Simulation summary

DFT (LDA) run on tetragonal Sr2CuO4 in I4/mmm finished: volume = 12.4 Å³/atom